## ordered Ta0.5Nb0.5C [C2/m, No. 12], (100)-oriented surface, 15.7 Å film
SevenNet-0 (machine-learned potential) results
E_surf: 2.7 J/m^2